According to WC, the (001) surface of rock-salt InN (Fm-3m) (16.3 Å film) has a near-Fermi-level density of states (DOS, window half-width ≈ 0.2 eV) of 0.054 states/eV per atom.
At the GGA-PBE level, PtPdGeSi (P21/m) shows a near-Fermi-level density of states (DOS, window half-width ≈ 0.2 eV) of 0.286 states/eV per atom.
At the GGA-PBEsol level, SnSi (Pmma) shows a near-Fermi-level density of states (DOS, window half-width ≈ 0.2 eV) of 0.138 states/eV per atom.
At the PBEsol+SOC level, the hexagonal Ru-Pt compound RuPt(11-20) surface (P-6m2) (9.6 Å thick film) (remark: doubtful) shows a near-Fermi-level density of states (DOS, window half-width ≈ 0.2 eV) of 1.538 states/eV per atom.
According to PBE+D3(BJ), TlGaSeTe (R3m) has a near-Fermi-level density of states (DOS, window half-width ≈ 0.2 eV) of 0.114 states/eV per atom.
According to GGA-PBE, the face-centered cubic Au(001) surface (10.2 Å thick film) has a near-Fermi-level density of states (DOS, window half-width ≈ 0.2 eV) of 0.265 states/eV per atom.
At the PW91 level, Co2PtSi6 (P-3m1) (remark: doubtful) shows a near-Fermi-level density of states (DOS, window half-width ≈ 0.2 eV) of 0.251 states/eV per atom.
According to GGA-PBE, the (010) face of orthorhombic PtPd2Ni3Si3 (platinum palladium nickel silicide) (Amm2) (15.9 Å thick film) has a near-Fermi-level density of states (DOS, window half-width ≈ 0.2 eV) of 0.306 states/eV per atom.